DFT results

[harmonic transition-state theory on rev-vdW-DF2] *CHCHCHCC → *CCHCHCC + *H over Ir(100) (remark: this method missed its lab check on barriers): log10(k_f/s⁻¹) at 200 °C = 3.4, log10(k_f/s⁻¹) at 300 °C = 5.3, log10(k_f/s⁻¹) at 400 °C = 6.7, log10(k_rev/s⁻¹) at 300 °C, per site at unit coverages = 5.9
[harmonic transition-state theory on r2SCAN+rVV10//rev-vdW-DF2] HCHO* dissociation to CH2* + O* on PF3/Rh(111) with 3.0 PF3 species/nm², slab cell with a surface area of 1.01 nm² (remark: the same calculation in rev-vdW-DF2 missed its lab check on clean surfaces' barriers; the slab's lower magnetic state isn't used): log10(k_f/s⁻¹) at 200 °C = 1.9, log10(k_f/s⁻¹) at 300 °C = 3.9, log10(k_f/s⁻¹) at 400 °C = 5.3, log10(k_rev/s⁻¹) at 300 °C, per site at unit coverages = -0.1